DFT results

SnSe2/WSe2 vdW heterojunction | HSE06 with r2SCAN's spin-orbit shift | computed bandgap of WSe2 1.72 eV | computed bandgap of SnSe2 1.45 eV
PbI2/BiTeI vdW heterojunction | HSE06 with r2SCAN's spin-orbit shift | computed bandgap of BiTeI 1.17 eV | computed bandgap of PbI2 2.54 eV
MgI2/WS2 vdW heterojunction | HSE06 with r2SCAN's spin-orbit shift | computed bandgap of WS2 2.04 eV | computed bandgap of MgI2 4.25 eV
PtTeS/GeSe vdW heterojunction | HSE06 with r2SCAN's spin-orbit shift (remark: unreliable, as it has next to no gap) | computed bandgap of GeSe 1.82 eV | computed bandgap of PtTeS 1.23 eV